DFT results

When Ti3MoCo2Si3 [Amm2] (+1% biaxial strain in the (001) plane) is calculated with HSE06, the calculated E_gap is 0.00 eV.

When hexagonal Hf4InC2Bi [#187] (constrained to the Hf4InC2Sb lattice) is calculated with r2SCAN, the density of states N(E) averaged over approximately EF ± 0.2 eV is 0.280 states/eV per atom.

We ran PET-MAD-S 1.6 (machine-learned potential) on hexagonal Ti2Te [#194] and found that its G_Hill is 60.83 GPa, its E_VRH is 151.6 GPa, its c11 is 154.7 GPa, its c12 is 56.91 GPa, its c13 is 67.74 GPa and its c33 is 214.9 GPa.

We ran MACE-MPA-0 (machine-learned potential) on tetragonal FeCo5Zn2 [#139] and found that its average volume per atom is 11.8 Å3/atom.

When tetragonal Cu2ZnTiS4 [#82] is calculated with r2SCAN (remark: doubtful), the direction-averaged hole mass mh (harmonic mean) is 1.225 m₀.

When CaZrN2 [R-3m] is calculated with PBEsol, the c13 is 76.04 GPa, the c33 is 344.4 GPa, the c44 is 117.6 GPa, the ν_VRH is 0.198, the longitudinal wave velocity of the polycrystalline aggregate is 8.316 km s⁻¹ and the polycrystalline shear wave velocity is 5.103 km s⁻¹.

When tetragonal Cs3H2F [#139] is calculated with HSE06, the formation enthalpy is -1.02 eV atom⁻¹.

We ran PBEsol on orthorhombic Zr2NbB4 [#71] and found that its density of states N(E) averaged over approximately EF ± 0.2 eV is 0.387 states/eV per atom.

We ran optPBE-vdW on tetragonal Ce2NiRh5B2 [#139] (remark: doubtful: it includes the strain energy of another functional's geometry) and found that its formation enthalpy is -0.66 eV atom⁻¹.

We ran SevenNet-0 (machine-learned potential) on tetragonal NaCuC2 [#123] and found that its bulk elastic modulus is 48 GPa.

We ran r2SCAN on tetragonal BaPdGa6 [#123] (+2% equibiaxial strain in (001), other strain components zero) (remark: doubtful) and found that its density of states N(E) averaged over approximately EF ± 0.2 eV is 0.351 states/eV per atom.

When fergusonite LuNbO4 (-1% uniaxial strain parallel to [010]) is calculated with HSE06 (remark: doubtful), the electron band mass is 1.42 m₀.